Crystal; Case; Theory; Remark; Electric quadrupole coupling constant C_Q of the O-17 nucleus [MHz]
InGaZnO₄ in the amorphous state; "O atom (bonded to 1 Ga and 2 Zn; 3.82 Å from the defect) at interstitial H (charge +1; as a hydroxyl; nearest metals Ga at 2.3 Å, In at 2.7 Å, In at 2.8 Å, Ga at 2.8 Å and In at 3.0 Å)"; HSE06 on r2SCAN geometries; "such values missed their lab check; a learned potential made the glass"; 4.94